transition state in the aqueous cleavage of the B-O bond of [BF3-OSiH3]⁻ (a cluster model of borosilicate glass) by OH⁻, 3 further explicit waters, etchant at 1 mol/L, direct path with no adduct; at this point: B-O forms, B-O breaks and H transfer | B3LYP-D4/C-PCM (remark: continuum solvation is poor at so high a charge) | B–O distance to the leaving group 2.428 Å | imaginary frequency magnitude 345 cm^-1 | forming B–O bond distance 2.273 Å | bond angle between the attacking and departing groups 176 deg